Calculated properties

With r2SCAN+rVV10, we obtain for Bi4RuCl2 [I4/m] a Ru–Bi nearest-neighbor distance of 2.77 Å and a Bi–Cl nearest-neighbor distance of 2.83 Å.

With r2SCAN+rVV10, we obtain for PuCuRbTe2Se [P21/m] a Cu–Te nearest-neighbor distance of 2.61 Å, a Pu–Se nearest-neighbor distance of 2.86 Å and a Rb–Se nearest-neighbor distance of 3.44 Å.

With r2SCAN+rVV10, we obtain for La4GeTe3 [I4/mmm] a La–Ge nearest-neighbor distance of 3.04 Å and a La–Te nearest-neighbor distance of 3.21 Å.

With r2SCAN+U+rVV10, we obtain for VCs2Br5 [I4mm] a V–Br nearest-neighbor distance of 2.38 Å and a Cs–Br nearest-neighbor distance of 3.71 Å.

Calculations on Ba2BiSbO6 [Pn-3] with DFT-r2SCAN yield a Sb–O nearest-neighbor distance of 2.00 Å, a Bi–O nearest-neighbor distance of 2.31 Å and a Ba–O nearest-neighbor distance of 2.86 Å.

With r2SCAN+rVV10, we obtain for PSe [C2/m] a smallest phosphorus–phosphorus separation d_min of 2.23 Å and a P–Se nearest-neighbor distance of 2.31 Å.

With DFT-r2SCAN, we obtain for Pd3CaF9 [Cc] a Pd–F nearest-neighbor distance of 1.95 Å and a Ca–F nearest-neighbor distance of 2.17 Å.

Calculations on Sr5Al [C2/m] with DFT-r2SCAN yield a Sr–Al nearest-neighbor distance of 3.39 Å and a smallest strontium–strontium separation d_min of 3.90 Å.